Computed values

| Compound | Symmetry | Case | Method | Remark | IP [eV] |
|---|---|---|---|---|---|
| monoclinic SrSbS₂I(010) surface | P2₁/m, no. 11 | 15.7-Å-thick slab | DFT (PBEsol) | - | 5.2 |
| trigonal Ga₂Fe₂S₅ | P-3m1, no. 164 | two-dimensional crystal, 2 layers thick | r2SCAN+rVV10 | not the ground state | 4.3 |
| BiSb₂GaSe₆ | - | neutral Sb vacancy (V(Sb)) (5-fold site) in a sheet, periodic cell with 20 atoms | DFT-LDA | doubtful | 5.5 |
| α-uranyl oxide(10-10) surface | P-3m1, no. 164 | 13.0-Å-thick slab | rVV10+U | - | 7.6 |